Computed values

When an In atom (bonded to 5 O; 3.42 Å from the defect) at an O vacancy holding one H (charge +1; as H on metal; the missing O was bonded to 4 In; nearest metals In at 2.0 Å, In at 2.4 Å, In at 2.5 Å, In at 2.6 Å and In at 3.2 Å) in indium gallium oxide (amorphous, 3 In per 1 Ga) is calculated with HSE06 on r²SCAN geometries (remark: such values missed their lab check, which had only other elements; a learned potential made the glass), the ¹¹⁵In nuclear quadrupole coupling constant (C_Q) is 293 MHz. When an In atom (bonded to 6 O at 2.16 to 2.25 Å) in indium zinc oxide (amorphous, 1 In per 1 Zn) (defect-free, melt-quenched sample 3) is calculated with HSE06 on r²SCAN geometries (remark: such values missed their lab check, which had only other elements; a learned potential made the glass), the ¹¹⁵In nuclear quadrupole coupling constant (C_Q) is 129 MHz. When an In atom (bonded to 5 O at 2.05 to 2.33 Å) in underdense amorphous InGaZnO₄ of density 5.24 g/cm³ (defect-free, melt-quenched sample 1) is calculated with r²SCAN with semicore states (remark: such values missed their lab check, which had only other elements; a learned potential made the glass), the ¹¹⁵In nuclear quadrupole coupling constant (C_Q) is 315 MHz. We ran LAK on r²SCAN geometries on an In atom (bonded to 5 O; to 6 O without the defect; 2.95 Å from the defect) at an O vacancy holding one H (charge +1; as H on metal; the missing O was bonded to 1 In, 1 Ga and 1 Zn; nearest metals Ga at 1.7 Å, Zn at 1.9 Å, In at 2.9 Å, Zn at 3.5 Å and Ga at 3.5 Å) in amorphous oxide with a metal composition of In:Ga:Zn = 1:2:1 (remark: such values missed their lab check, which had only other elements; a learned potential made the glass; includes a lasting rearrangement of the glass) and found that its ¹¹⁵In nuclear quadrupole coupling constant (C_Q) is 351 MHz. When an In atom (bonded to 6 O; 3.19 Å from the defect) at interstitial H (charge +1; as a hydroxyl; nearest metals Zn at 2.7 Å, In at 2.7 Å, In at 2.9 Å, Zn at 3.0 Å and In at 3.2 Å) in indium zinc oxide (amorphous, 2 In per 1 Zn) is calculated with HSE06 on r²SCAN geometries (remark: such values missed their lab check, which had only other elements; a learned potential made the glass), the ¹¹⁵In nuclear quadrupole coupling constant (C_Q) is -170 MHz. We ran HSE06 on r²SCAN geometries on an In atom (bonded to 5 O; 3.78 Å from the defect) at an O vacancy holding one H (charge -1; as H on metal; the missing O was bonded to 2 In and 1 Ga; nearest metals In at 1.4 Å, In at 1.8 Å, Ga at 2.3 Å, Zn at 3.4 Å and Zn at 3.4 Å) in amorphous oxide with a metal composition of In:Ga:Zn = 1:3:2 (remark: such values missed their lab check, which had only other elements; a learned potential made the glass; metals trap two of the electrons, and in HSE06 such forms are almost never as stable as charge +1) and found that its ¹¹⁵In nuclear quadrupole coupling constant (C_Q) is 234 MHz. When an In atom (neighbours O at 2.10, 2.21, 2.25 and 2.32 Å; H at 1.75 Å; nearest metal Ga at 3.06 Å; 1.75 Å from the defect) at interstitial H (charge -1; as H on metal; nearest metals In at 1.7 Å, In at 2.1 Å, Zn at 2.9 Å, Ga at 3.0 Å and In at 3.1 Å) in amorphous oxide with a metal composition of In:Ga:Zn = 4:2:3 is calculated with r²SCAN (remark: such values missed their lab check, which had only other elements; a learned potential made the glass; usually not the lowest form at this charge), the ¹¹⁵In nuclear quadrupole coupling constant (C_Q) is -432 MHz and the EFG tensor asymmetry is 0.34. When an In atom (with a share of the trapped electrons; neighbours O at 2.05, 2.10, 2.24 and 2.38 Å; nearest metal In at 2.89 Å; 2.71 Å from the defect) at interstitial H (charge -1; as a hydroxyl; nearest metals In at 2.7 Å, In at 2.7 Å, In at 2.8 Å, In at 3.0 Å and In at 3.1 Å) in non-crystalline In₂O₃ is calculated with r²SCAN (remark: such values missed their lab check, which had only other elements; a learned potential made the glass; it may ionize in a larger cell; metals trap two of the electrons, and in HSE06 such forms are almost never as stable as charge +1), the ¹¹⁵In nuclear quadrupole coupling constant (C_Q) is 237 MHz and the EFG tensor asymmetry is 0.39. We ran LAK on r²SCAN geometries on an In atom (bonded to 6 O at 2.14 to 2.33 Å) in amorphous oxide with a metal composition of In:Ga:Zn = 5:1:6 (defect-free, melt-quenched sample 2) (remark: such values missed their lab check, which had only other elements; a learned potential made the glass; the sign means little, as η is near 1) and found that its ¹¹⁵In nuclear quadrupole coupling constant (C_Q) is 160 MHz. When an In atom (with a share of the trapped electrons; neighbours O at 2.16, 2.17 and 2.32 Å; nearest metal In at 2.93 Å; 1.85 Å from the defect) at an O vacancy (charge 0; the missing O was bonded to 2 In and 1 Ga; nearest metals In at 1.8 Å, In at 2.3 Å, Ga at 3.0 Å, Ga at 3.1 Å and Ga at 3.3 Å) in indium gallium oxide (amorphous, 1 In per 1 Ga) is calculated with LAK on r²SCAN geometries (remark: such values missed their lab check, which had only other elements; a learned potential made the glass), the ¹¹⁵In nuclear quadrupole coupling constant (C_Q) is -372 MHz and the EFG tensor asymmetry is 0.76. We ran HSE06 on r²SCAN geometries on an In atom (bonded to 6 O; 2.59 Å from the defect) at interstitial H (charge -1; as a hydroxyl; nearest metals In at 2.5 Å, Ga at 2.5 Å, In at 2.6 Å, In at 2.6 Å and In at 2.9 Å) in indium gallium oxide (amorphous, 2 In per 1 Ga) (remark: such values missed their lab check, which had only other elements; a learned potential made the glass; it may ionize in a larger cell; metals trap two of the electrons, and in HSE06 such forms are almost never as stable as charge +1; includes a lasting rearrangement of the glass) and found that its ¹¹⁵In nuclear quadrupole coupling constant (C_Q) is -123 MHz. We ran HSE06 on r²SCAN geometries on an In atom (bonded to 6 O; to 5 O without the defect; 3.84 Å from the defect) at interstitial H (charge +1; as a hydroxyl; nearest metals Zn at 2.4 Å, Zn at 2.6 Å, In at 2.7 Å, In at 2.7 Å and In at 2.8 Å) in amorphous oxide with a metal composition of In:Ga:Zn = 2:2:1 (remark: such values missed their lab check, which had only other elements; a learned potential made the glass) and found that its ¹¹⁵In nuclear quadrupole coupling constant (C_Q) is -286 MHz. When an In atom (with a share of the trapped electrons; neighbours O at 2.22, 2.22, 2.24 and 2.24 Å; nearest metal In at 2.75 Å; 3.97 Å from the defect) at interstitial H (charge -1; as a hydroxyl; nearest metals Zn at 2.6 Å, In at 2.6 Å, Zn at 3.0 Å, In at 3.0 Å and In at 3.2 Å) in amorphous oxide with a metal composition of In:Ga:Zn = 5:1:3 is calculated with HSE06 on r²SCAN geometries (remark: such values missed their lab check, which had only other elements; a learned potential made the glass; it may ionize in a larger cell; metals trap two of the electrons, and in HSE06 such forms are almost never as stable as charge +1; includes a lasting rearrangement of the glass), the ¹¹⁵In nuclear quadrupole coupling constant (C_Q) is -164 MHz and the EFG tensor asymmetry is 0.78. When an In atom (bonded to 6 O; 3.22 Å from the defect) at interstitial H (charge +1; as a hydroxyl; nearest metals In at 2.7 Å, In at 2.7 Å, In at 2.8 Å, In at 3.2 Å and Ga at 3.4 Å) in amorphous oxide with a metal composition of In:Ga:Zn = 2:1:1 is calculated with LAK on r²SCAN geometries (remark: such values missed their lab check, which had only other elements; a learned potential made the glass; the sign means little, as η is near 1), the ¹¹⁵In nuclear quadrupole coupling constant (C_Q) is -295 MHz. We ran HSE06 on r²SCAN geometries on an In atom (bonded to 6 O; 3.55 Å from the defect) at an O vacancy holding two H (charge +2; as one H on metal and a hydroxyl; the missing O was bonded to 2 In and 2 Zn; nearest metals In at 2.0 Å, Zn at 2.5 Å, In at 2.8 Å, Zn at 3.1 Å and Zn at 3.5 Å) in amorphous oxide with a metal composition of In:Ga:Zn = 1:1:2 (remark: such values missed their lab check, which had only other elements; a learned potential made the glass) and found that its ¹¹⁵In nuclear quadrupole coupling constant (C_Q) is -188 MHz. When an In atom (bonded to 5 O; 3.85 Å from the defect) at an O vacancy holding one H (charge +1; as H on metal; the missing O was bonded to 3 In and 1 Zn; nearest metals In at 2.1 Å, In at 2.2 Å, Zn at 2.4 Å, In at 2.8 Å and In at 3.4 Å) in amorphous In-Ga-Zn oxide (In:Ga:Zn = 10:1:1) is calculated with LAK on r²SCAN geometries (remark: such values missed their lab check, which had only other elements; a learned potential made the glass), the ¹¹⁵In nuclear quadrupole coupling constant (C_Q) is 197 MHz. When an In atom (bonded to 5 O; 3.63 Å from the defect) at an O vacancy holding two H (charge +2; as one H on metal and a hydroxyl; the missing O was bonded to 2 In and 2 Zn; nearest metals In at 2.0 Å, Zn at 2.2 Å, In at 2.4 Å, Zn at 2.7 Å and Zn at 3.1 Å) in amorphous oxide with a metal composition of In:Ga:Zn = 3:1:1 is calculated with HSE06 on r²SCAN geometries (remark: such values missed their lab check, which had only other elements; a learned potential made the glass), the ¹¹⁵In nuclear quadrupole coupling constant (C_Q) is -170 MHz. When an In atom (bonded to 6 O; 3.63 Å from the defect) at an O vacancy holding two H (charge 0; as two H on metals; the missing O was bonded to 4 In; nearest metals In at 2.2 Å, In at 2.2 Å, In at 2.2 Å, In at 2.3 Å and In at 3.7 Å) in amorphous In-Ga-Zn oxide (In:Ga:Zn = 4:1:1) is calculated with HSE06 on r²SCAN geometries (remark: such values missed their lab check, which had only other elements; a learned potential made the glass; includes a lasting rearrangement of the glass), the ¹¹⁵In nuclear quadrupole coupling constant (C_Q) is -193 MHz. We ran LAK on r²SCAN geometries on an In atom (with a share of the trapped electrons; neighbours O at 2.13, 2.21, 2.27 and 2.57 Å; nearest metal In at 3.15 Å; 2.41 Å from the defect) at interstitial H (charge -1; as a hydroxyl; nearest metals In at 2.4 Å, In at 2.7 Å, In at 2.7 Å, In at 2.8 Å and In at 3.0 Å) in indium gallium oxide (amorphous, 1 In per 2 Ga) (remark: such values missed their lab check, which had only other elements; a learned potential made the glass; it may ionize in a larger cell; metals trap two of the electrons, and in HSE06 such forms are almost never as stable as charge +1; includes a lasting rearrangement of the glass) and found that its ¹¹⁵In nuclear quadrupole coupling constant (C_Q) is 315 MHz and its EFG tensor asymmetry is 0.43. When an In atom (bonded to 5 O; to 6 O without the defect; 2.50 Å from the defect) at an O vacancy holding one H (charge +1; as H on metal; the missing O was bonded to 4 In; nearest metals In at 2.2 Å, In at 2.3 Å, In at 2.5 Å, In at 2.7 Å and Zn at 2.9 Å) in indium zinc oxide (amorphous, 5 In per 1 Zn) is calculated with HSE06 on r²SCAN geometries (remark: such values missed their lab check, which had only other elements; a learned potential made the glass; the sign means little, as η is near 1), the ¹¹⁵In nuclear quadrupole coupling constant (C_Q) is -249 MHz. We ran LAK on r²SCAN geometries on an In atom (bonded to 5 O and 1 H; to 6 O without the defect; 1.94 Å from the defect) at an O vacancy holding one H (charge +1; as H on metal; the missing O was bonded to 1 In and 2 Ga; nearest metals Ga at 2.0 Å, In at 2.0 Å, Ga at 2.4 Å, Ga at 3.5 Å and Zn at 3.5 Å) in amorphous oxide with a metal composition of In:Ga:Zn = 2:3:1 (remark: such values missed their lab check, which had only other elements; a learned potential made the glass) and found that its ¹¹⁵In nuclear quadrupole coupling constant (C_Q) is 193 MHz. When an In atom (bonded to 6 O; 2.79 Å from the defect) at an O vacancy holding one H (charge -1; as H on metal; the missing O was bonded to 3 In and 1 Zn; nearest metals In at 1.7 Å, In at 2.1 Å, In at 2.5 Å, In at 2.7 Å and Zn at 3.7 Å) in amorphous oxide with a metal composition of In:Ga:Zn = 3:1:2 is calculated with HSE06 on r²SCAN geometries (remark: such values missed their lab check, which had only other elements; a learned potential made the glass; it may ionize in a larger cell; metals trap two of the electrons, and in HSE06 such forms are almost never as stable as charge +1), the ¹¹⁵In nuclear quadrupole coupling constant (C_Q) is -183 MHz.